Calculated properties

Calculations on a Mg(Cu) center in CuSbS3 (space group #148) (growth conditions giving the lowest defect formation energy) with r²SCAN+rVV10 with HSE06 band edges yield a midgap formation energy of 0.21 eV.
With r²SCAN, we obtain for the (10-10) surface of HoB2 (space group P6/mmm) (ending in B over B) a work function Φ of 4.92 eV.
Calculations on the Bi2Pb2Te5 (0001) surface (space group #164) (Te-terminated, with Pb beneath) with r²SCAN+rVV10 yield a Δz of surface Te (positive away from the slab center) of 0.02 Å.
With HSE06, we obtain for the PrLiO2 (001) surface (space group #14) (O-terminated, with LiPrO beneath, from the bulk band edges) (remark: 4f levels left out) an electron affinity χ of 1.10 eV.
With r²SCAN with HSE06 band edges, we obtain for a Si(Sb) center in SnBiSbO6 (space group #149) (remark: further charges may be stable) a zero-phonon transition energy for electron capture by the q = 0 defect of 2.85 eV, a structural relaxation energy after a defect of charge 0 captures an electron of 1.28 eV, a mean phonon energy Eph for capture of an electron by the 0 charge state of 58 meV, a lower-bound Huang-Rhys factor for capture of an electron by the defect with charge 0 of 22.2, a classical barrier for electron capture by multiphonon emission at a center of charge 0 of 0.48 eV and a free-to-bound emission peak (radiative electron capture, initial q = 0) of 1.57 eV.
With RPA+ on r²SCAN's orbitals, we obtain for C migration by the vacancy mechanism in HfO2 (monoclinic, on O's site, paired with a vacancy of O, charge 0) (remark: this method missed its lab check) an activation energy for migration along [0 1 0] of 2.87 eV.
Calculations on a random alloy of Y1.25In0.75O3 (space group Ia-3) with r²SCAN yield a mean nearest-neighbour Y–O distance of 2.27 Å and a mean nearest-neighbour In–O distance of 2.22 Å.
With r²SCAN with HSE06 band edges, we obtain for Mg on Sm's site in Sm2CoScO6 (space group P21/c) (remark: further charges may be stable; 4f levels left out) a transition level ε(0/−1) measured from the VBM of 0.67 eV and a transition level ε(0/−1) measured down from the CBM of 3.63 eV.
With r²SCAN with HSE06 band edges, we obtain for a Mg(Y) center in rhombohedral yttrium oxyfluoride (space group #166) a FWHM at room temperature of the luminescence from electron capture by a centre of charge 0 of 0.83 eV.
Calculations on the DyK3As2S8 (010) surface (space group #15) (terminated by half a plane of K, with KS2 beneath) with r²SCAN+rVV10 yield a Δz of surface K (positive away from the slab center) of -0.58 Å.
With HSE06, we obtain for Ho on Ag's site in BaAg2MgV2O8 (space group P-3) (remark: 4f levels left out) a transition level ε(+2/+1) measured from the VBM of 2.90 eV and a transition level ε(+2/+1) measured down from the CBM of 1.52 eV.
Calculations on a Co(Ge) center in germanium disulfide (space group #122) with r²SCAN with HSE06 band edges yield an unpaired electron count at charge +1 of 0.00, an unpaired electron count at charge 0 of 3, an unpaired electron count at charge -1 of 4, an unpaired electron count at charge -2 of 3 and an unpaired electron count at charge -3 of 4.